According to r2SCAN, Ru<sub>2</sub>AlNa<sub>3</sub>Si<sub>2</sub>O<sub>12</sub> [I4<sub>1</sub>/acd] has a maximum on-site magnetic moment of 1.51 μB, a saturation magnetization of 0.00 T and an energy gain of the FM state over the most stable alternative spin configuration of -50 meV per magnetic atom.